Simulation summary

monoclinic gallium(III) oxide, tellurium dopant on an oxygen site (TeO), O site with 3 Ga ligands, mean bond length 1.91 Å, net spin moment 0 μB when the charge is +6 and 1 μB when it is +5, metastable geometry at charge +6 by DD-r2SCAN (remark: it has rearranged away from the named sites; the same atoms are lower as another defect; one charge is never the lowest (negative U); an unsure charge correction; such values missed their lab check) => E_em^vert (e⁻ capture, initial q = +6) 1.56 eV, E_opt (vertical), electron photoionization to the conduction band from charge +5 5.40 eV
β-Si3N4 (P63/m), Sb on Si's site, net spin 1 μB at charge 0 and 0 μB at charge -1, in a metastable form at charge 0 by DD-r2SCAN (remark: it has rearranged away from the named sites; one charge is never the lowest (negative U); such values missed their lab check) => E_em^vert (e⁻ capture, initial q = 0) 3.59 eV, E_opt (vertical), electron photoionization to the conduction band from charge -1 5.55 eV, vertical emission energy for radiative capture of a hole by the defect in charge state -1 1.40 eV, E_abs for hole photoemission to the valence band from q = 0 (vertical) 3.36 eV
monoclinic hafnia (P21/c), mercury dopant on a hafnium site (HgHf), total magnetic moment 1 μB for q = -3 and 0 μB for q = -4, metastable configuration at q = -4 by HSE06 (remark: one charge is never the lowest (negative U); the host also self-traps holes; such energies were too low in their lab check) => vertical emission energy for radiative capture of a hole by the defect in charge state -4 3.05 eV
indium(III) phosphide, oxygen dopant on a phosphorus site (OP), overall spin moment 0 μB when the defect charge is +1, 1 μB when it is 0 by r2SCAN (remark: such energies were too low in their lab check) => E_em^vert (e⁻ capture, initial q = +1) 0.05 eV, E_opt (vertical), electron photoionization to the conduction band from charge 0 0.27 eV, vertical emission energy for radiative capture of a hole by the defect in charge state 0 0.76 eV, E_abs for hole photoemission to the valence band from q = +1 (vertical) 0.98 eV
germanium, complex of a vacancy and a fluorine interstitial defect (V_Ge–F_i), overall spin moment 2 μB when the defect charge is -1, 1 μB when it is -2 by HSE06 (remark: the spin is unsure; such energies were too low in their lab check) => E_em^vert (e⁻ capture, initial q = -1) 0.10 eV, E_abs for hole photoemission to the valence band from q = -1 (vertical) 0.69 eV
ordered Hf0.5Zr0.5O2 (Pc), tungsten dopant on a hafnium site (WHf), overall spin moment 1 μB when the defect charge is +1, 2 μB when it is 0 by HISS (remark: such values missed their lab check) => E_em^vert (e⁻ capture, initial q = +1) 1.58 eV, E_opt (vertical), electron photoionization to the conduction band from charge 0 3.64 eV
gallium(III) nitride, complex of a missing nitrogen atom and a hydrogen interstitial defect (V_N–H_i), overall spin moment 1 μB when the defect charge is +1, 0 μB when it is 0 by HISS (remark: one charge is never the lowest (negative U); such values missed their lab check) => E_em^vert (e⁻ capture, initial q = +1) 0.32 eV, E_opt (vertical), electron photoionization to the conduction band from charge 0 2.70 eV, vertical emission energy for radiative capture of a hole by the defect in charge state 0 1.35 eV, E_abs for hole photoemission to the valence band from q = +1 (vertical) 3.74 eV
zincblende Si0.5Ge0.5, rhodium dopant on a silicon site (RhSi), ordered alloy, total magnetic moment 0 μB for q = +1 and 1 μB for q = 0 by HSE06 (remark: the same atoms are lower as another defect; such energies were too low in their lab check) => E_em^vert (e⁻ capture, initial q = +1) 0.47 eV, E_opt (vertical), electron photoionization to the conduction band from charge 0 0.76 eV, vertical emission energy for radiative capture of a hole by the defect in charge state 0 0.33 eV, E_abs for hole photoemission to the valence band from q = +1 (vertical) 0.62 eV
InGaZnO4 (P2/m), Tc on Ga's site, with its cations ordered, net spin 1 μB at charge +3 and 2 μB at charge +2 by DD-r2SCAN (remark: such values missed their lab check) => E_em^vert (e⁻ capture, initial q = +3) 2.37 eV, E_abs for hole photoemission to the valence band from q = +3 (vertical) 1.72 eV
diamond cubic Si (Fd-3m), Pt on Si's site, net spin 1 μB at charge +1 and 0 μB at charge 0 by HSE06 (remark: the spin is unsure; such energies were too low in their lab check) => E_em^vert (e⁻ capture, initial q = +1) 0.63 eV, E_opt (vertical), electron photoionization to the conduction band from charge 0 0.96 eV, vertical emission energy for radiative capture of a hole by the defect in charge state 0 0.18 eV, E_abs for hole photoemission to the valence band from q = +1 (vertical) 0.51 eV
alpha-quartz silicon dioxide (P3221), missing silicon atom (VSi), total magnetic moment 1 μB for q = -3 and 0 μB for q = -4, metastable configuration at q = -4 by HSE06 (remark: an unsure charge correction; such energies were too low in their lab check) => E_em^vert (e⁻ capture, initial q = -3) 0.33 eV, E_opt (vertical), electron photoionization to the conduction band from charge -4 3.45 eV, vertical emission energy for radiative capture of a hole by the defect in charge state -4 4.37 eV, E_abs for hole photoemission to the valence band from q = -3 (vertical) 7.49 eV
4H-silicon carbide, silver interstitial defect (Ag_i), total magnetic moment 1 μB for q = +2 and 0 μB for q = +1, metastable configuration at q = +1 by DD-r2SCAN (remark: such values missed their lab check) => E_em^vert (e⁻ capture, initial q = +2) 2.45 eV, E_opt (vertical), electron photoionization to the conduction band from charge +1 3.07 eV, vertical emission energy for radiative capture of a hole by the defect in charge state +1 0.43 eV, E_abs for hole photoemission to the valence band from q = +2 (vertical) 1.05 eV
α-aluminum oxide (R-3c), selenium dopant on an oxygen site (SeO), net spin 1 μB at charge +3 and 0 μB at charge +2, in a metastable form at charge +3 and +2 by HISS (remark: one charge is never the lowest (negative U); such values missed their lab check) => E_em^vert (e⁻ capture, initial q = +3) 3.90 eV, E_opt (vertical), electron photoionization to the conduction band from charge +2 8.53 eV, vertical emission energy for radiative capture of a hole by the defect in charge state +2 0.92 eV, E_abs for hole photoemission to the valence band from q = +3 (vertical) 5.54 eV
monoclinic zirconium dioxide (P21/c), rhodium dopant on a zirconium site (RhZr), overall spin moment 1 μB when the defect charge is 0, 0 μB when it is -1 by HISS (remark: such values missed their lab check) => E_em^vert (e⁻ capture, initial q = 0) 3.11 eV, E_opt (vertical), electron photoionization to the conduction band from charge -1 4.85 eV
magnesia, sulfur dopant on an oxygen site (SO), overall spin moment 0 μB when the defect charge is +2, 1 μB when it is +1 by HISS (remark: a lower electronic state was found; such values missed their lab check) => E_em^vert (e⁻ capture, initial q = +2) 2.88 eV, E_abs for hole photoemission to the valence band from q = +2 (vertical) 4.93 eV